When the H-transfer step from adsorbed CH₃NHCCH₂ to the Ru(0001) surface, CH₃NHCCH₂* → CH₂CNHCH₂* + H* is calculated with harmonic transition-state theory on rev-vdW-DF2 (remark: this method missed its lab check on barriers), the decadic logarithm of the forward rate coefficient in s⁻¹ at 200 °C is 6.8, the decadic logarithm of the forward rate coefficient in s⁻¹ at 300 °C is 7.8, the decadic logarithm of the forward rate coefficient in s⁻¹ at 400 °C is 8.6 and the 300 °C reverse rate constant per site at unit coverages, log10(k/s⁻¹) is 5.3.

We ran r2SCAN+rVV10 on a 4-atom Ru cluster on CH₃-terminated Si(111), with one CH₃ per top-layer Si atom (best structure from the search, no reaction with the substrate) (remark: this method missed its lab check; may include a change of the surface itself; an atom lies within the surface; includes the cost of raising sunken adatoms to the surface) and found that its Eb = [n E_adatom/slab − E_cluster/slab − (n − 1) E_slab]/n is -1.97 eV.

When a surface Ir atom (bonded to O and 9 Ir, and to C and Co of the adsorbate; 1.1 Å below the adsorbate-free surface's top heavy atom) beside reacted CoCp(CO)2 (split into C6H5CoO (on Ir) and CO (on Ir)) on Ir(111), with a quarter layer of O in fcc hollows (2×2) (coverage 0.98 per nm²) is calculated with PBEsol ΔSCF on r2SCAN+rVV10 geometries (remark: its lab check passed, but had no case like this; other products may be lower), the Ir 4f7/2 core-level binding energy (CLBE, Fermi-level reference, aligned to one measured peak) is 60.96 eV and the Ir 4f7/2 BE shift from the substrate signal is 0.15 eV.

We ran LAK ΔSCF on r2SCAN geometries on an In atom (with a share of the trapped electrons; neighbours O at 2.08, 2.20 and 2.32 Å; nearest metal Zn at 2.61 Å; 1.65 Å from the defect) at an O vacancy (charge 0; the missing O was bonded to 2 In and 2 Zn; nearest metals Zn at 1.6 Å, In at 1.7 Å, In at 2.4 Å, Zn at 2.4 Å and Zn at 3.7 Å) in amorphous In-Ga-Zn-O (In:Ga:Zn = 2:1:3) (remark: not checked against measurements; a learned potential made the glass) and found that its In 3d XPS binding energy shift vs. the mean over In atoms in the defect-free film is -0.77 eV.